First-principles data

| formula | symmetry | system | method | ρ [g/cm^3] | cohesive energy [eV per atom] | measured |
|---|---|---|---|---|---|---|
| dicopper oxide | Pn-3m, #224 | no spin | r2SCAN | 6.21 | 4.03 | Cu2O (Pn-3m): density 6 g/cm³ (293 to 298 K), cohesive energy 3.7721 eV per atom (0 K) |